| compound | system | functional | remark | core-level C 1s binding-energy shift (relative to C bonded to 3 H and C in gaseous Pt(MeCp)Me3, after adding the adsorbate-free surface's work function) [eV] | initial-state part of the C 1s shift (relative to C bonded to 3 H and C in gaseous Pt(MeCp)Me3, after adding the adsorbate-free surface's work function) [eV] | final-state (screening) part of the C 1s shift (relative to C bonded to 3 H and C in gaseous Pt(MeCp)Me3, after adding the adsorbate-free surface's work function) [eV] |
|---|---|---|---|---|---|---|
| adsorbate-free Cu(111) | C atom (in CH3; bonded to 3 H, and to 3 Cu of the surface) of the adsorbed product of the step Pt(MeCp)Me3 → Pt(MeCp)Me2* + Me*, 1.14 nm⁻² coverage | r²SCAN ΔSCF on r²SCAN+rVV10 geometries | not checked against measurements; the product may have lower forms | -2.18 | 1.14 | -3.32 |